| Formula | Symmetry | Case | Theory | Computed E_gap [eV] |
|---|---|---|---|---|
| BiN2F5 | Immm | shear strain of +1.2% between the [010] and [100] directions | GW (G0W0 from HSE06) | 6.96 |
| ordered Zn0.5Hg0.5Se | Cm | - | r²SCAN | 0.40 |